Formula  Symmetry  Method  Result
Ba₃PbTe₄  #47  HSE06  calculated minimum direct band gap 2.20 eV; calculated Eg^SOC 1.61 eV; calculated min. direct gap (incl. SOC) 1.81 eV
A-site-ordered perovskite SmCu₃Fe₄O₁₂  -  r2SCAN+U  spacing between the uppermost valence band and the next one of like spin 0.00 eV
Ta₄Mo₅  #139  r2SCAN  real part of the dielectric constant at a wavelength of 633 nm -4.2; dielectric loss factor ε″ at 633 nm wavelength 25
TiFeIr₂  #123  r2SCAN  calculated electronic band gap 0.00 eV
AgInZrS4  Imma  r2SCAN  energy offset between the first and second valence bands 0.00 eV
LaSeS  #139  r2SCAN  principal component of the electric field gradient at the sulfur site -3.06 ×10²¹ V/m²; S-site field-gradient asymmetry parameter 0.00; S quadrupolar coupling constant CQ (absolute value) 5.14 MHz; max. NQR freq. (S) 2.57 MHz
CaAgAuSn  #216  r2SCAN  ΔEf -0.47 eV atom⁻¹
K₃Ac₃NpO₈  #166  r2SCAN  valence-band effective DOS at 300 K 1.6e+21 cm^-3; spacing between the uppermost valence band and the next one of like spin 0.00 eV; ΔE to VB top of opposite spin 2.32 eV